DFT results

| Compound | Space group | System | Method | Result |
|---|---|---|---|---|
| monoclinic Ga-Sn compound Ga4Sn | C2/m, No. 12 | - | HSE06 | mean density of states in a window of roughly ±0.2 eV centred on EF 0.305 states/eV per atom |
| tetragonal W-Ga compound W2Ga | I4/mcm, No. 140 | - | TM | mean density of states in a window of roughly ±0.2 eV centred on EF 0.629 states/eV per atom |
| trigonal Y-Pd-Zn compound Y3PdZn2 | P-3m1, No. 164 | - | LDA | mean density of states in a window of roughly ±0.2 eV centred on EF 0.567 states/eV per atom |
| Hf3Cu2 | I4/mmm | at 4 GPa | HISS | mean density of states in a window of roughly ±0.2 eV centred on EF 0.480 states/eV per atom |
| orthorhombic OsB2 | - | biaxially strained by +2% in the (001) plane | r2SCAN | mean density of states in a window of roughly ±0.2 eV centred on EF 0.192 states/eV per atom; ħω_p (directional average) 4.442 eV; ρ0λ averaged over transport directions 16.48 10⁻¹⁶ Ω m²; E_strain 14.81 meV atom⁻¹; mean in-plane stress σ∥ (positive = tensile) 12.40 GPa |
| cubic Hf-Ni-Zn compound HfNiZn2 | F-43m, No. 216 | lattice fixed to that of HfPdZn2 | r2SCAN | mean density of states in a window of roughly ±0.2 eV centred on EF 0.464 states/eV per atom; ⟨vF⟩ 4.128 10⁵ m/s; maximum spin magnetic moment on a single atom 0.000 μB |
| trigonal zirconium hafnium niobium nitride ZrHfNbN3 | P3m1, No. 156 | biaxially strained by -1.5% in the (0001) plane | PBEsol | mean density of states in a window of roughly ±0.2 eV centred on EF 0.341 states/eV per atom; E_strain 7.704 meV atom⁻¹; mean in-plane stress σ∥ (positive = tensile) -7.314 GPa |
| hexagonal Hf-Be compound HfBe2 | P6/mmm, No. 191 | - | HISS | mean density of states in a window of roughly ±0.2 eV centred on EF 0.373 states/eV per atom; ⟨vF⟩ 7.173 10⁵ m/s |
| cubic Li-Ga compound Li3Ga | Fm-3m, No. 225 | - | WC | mean density of states in a window of roughly ±0.2 eV centred on EF 0.400 states/eV per atom; ⟨vF⟩ 8.031 10⁵ m/s |
| orthorhombic Gd-Ni-Sn compound GdNi4Sn | Cmmm, No. 65 | - | r2SCAN | mean density of states in a window of roughly ±0.2 eV centred on EF 0.731 states/eV per atom; DOS spin polarization near EF 4.61 %; maximum spin magnetic moment on a single atom 7.035 μB |
| monoclinic chromium copper telluride CrCuTe4 | P2/m, No. 10 | biaxially strained by -1.5% in the (100) plane | HSE06 | mean density of states in a window of roughly ±0.2 eV centred on EF 0.200 states/eV per atom; DOS spin polarization near EF 13.76 %; maximum spin magnetic moment on a single atom 3.348 μB; E_strain 3.360 meV atom⁻¹; mean in-plane stress σ∥ (positive = tensile) -1.338 GPa |
| orthorhombic copper scandium sulfide Cu3ScS4 | Cmmm, No. 65 | - | HSE06 | mean density of states in a window of roughly ±0.2 eV centred on EF 0.397 states/eV per atom |
| monoclinic Sc4SSe5 | C2/m, No. 12 | - | r2SCAN+D3(BJ) | mean density of states in a window of roughly ±0.2 eV centred on EF 0.060 states/eV per atom |
| Ag4CuGaAs | P4/mmm | on the lattice of Pd4CuGaAs | HISS+SOC | mean density of states in a window of roughly ±0.2 eV centred on EF 0.233 states/eV per atom |
| hexagonal palladium nickel phosphide PdNiP | P-62m, No. 189 | - | optPBE-vdW | mean density of states in a window of roughly ±0.2 eV centred on EF 0.677 states/eV per atom |
| rhombohedral Au-Cd compound Au2Cd3 | R-3m, No. 166 | - | r2SCAN+rVV10 | mean density of states in a window of roughly ±0.2 eV centred on EF 0.286 states/eV per atom |
| LuO3 | Cmcm | +2% biaxial strain in the (001) plane | r2SCAN+rVV10 | mean density of states in a window of roughly ±0.2 eV centred on EF 1.085 states/eV per atom; E_strain 3.562 meV atom⁻¹; mean in-plane stress σ∥ (positive = tensile) 2.745 GPa |
| tetragonal titanium platinum silicide Ti2PtSi2 | P4/mbm, No. 127 | - | r2SCAN | mean density of states in a window of roughly ±0.2 eV centred on EF 0.570 states/eV per atom |
| hexagonal Sr-Ag-Ga compound SrAg3Ga2 | P6/mmm, No. 191 | lattice fixed to that of SrPt3Ga2 | LDA | mean density of states in a window of roughly ±0.2 eV centred on EF 0.504 states/eV per atom |
| cubic Ti-Pd-Ag compound Ti6PdAg | Pm-3, No. 200 | - | r2SCAN | mean density of states in a window of roughly ±0.2 eV centred on EF 1.180 states/eV per atom; arithmetic mean of the Voigt and Reuss shear moduli 46.60 GPa; Young's modulus E in the Hill approximation 125.6 GPa; elastic stiffness constant C11 226.1 GPa; elastic stiffness constant C12 92.62 GPa; elastic stiffness constant C44 36.52 GPa |
| tetragonal calcium gallium nitride Ca3GaN3 | P4/mmm, No. 123 | - | LDA | mean density of states in a window of roughly ±0.2 eV centred on EF 0.201 states/eV per atom |
| ZrV3B4 | Pmm2 | on the lattice of ZrTa3B4 | LAK | mean density of states in a window of roughly ±0.2 eV centred on EF 0.403 states/eV per atom |
| orthorhombic strontium gold copper germanide SrAu2CuGe | Imm2, No. 44 | lattice fixed to that of SrAu2AgGe | HSE06 | mean density of states in a window of roughly ±0.2 eV centred on EF 0.337 states/eV per atom |
| tetragonal Ru-Rh-Al compound Ru4RhAl5 | P4/mmm, No. 123 | - | optB88-vdW | mean density of states in a window of roughly ±0.2 eV centred on EF 0.676 states/eV per atom |